First-principles data

Compound	Case	Method	Remark	Result
GeSe2 (amorphous)	one He atom, at the limiting aperture of a single model cell, centered 2.58 Å from the closest atom of the undeformed glass, with a nearest contact of 2.72 Å from diffusant He to network Se	r²SCAN+rVV10	not checked against measurements; a learned potential made the glass	gas permeation barrier, taken as the maximum insertion energy along the easiest path through the glass with respect to the free gas 0.28 eV; energy barrier for diffusion along the easiest path through the glass (highest point minus lowest-energy site) 0.31 eV; zero-point vibrational energy correction to the permeation barrier height 0.04 eV
(0001) surface of GaN with three quarters of the topmost gallium atoms capped by OH and the remainder by H2O	etch step *Ga + *OH + HBr(g) → *Ga-Br + H2O(g) (HBr turning OH into H2O), A = 1.05 nm² per surface cell	HSE06-D3(BJ)//r²SCAN+rVV10	not checked against measurements; other bonds change too; the polar slab has an unscreened field; the surface is metastable, as it has a lower form	overall reaction energy, separated reactants to separated products -0.65 eV; reaction energy to the adsorbed products, referenced to the separated reactants, excluding desorption -0.78 eV